Calculated properties

According to PBEsol+DMFT, a substitutional copper impurity at the silver site in Ag1 Hf1 Pd6 (P4/mmm) (1 of 4 replaced) has a largest lasting moment of a d shell in the paramagnet of 0.038 μB and a largest instantaneous moment of a d shell of 0.603 μB.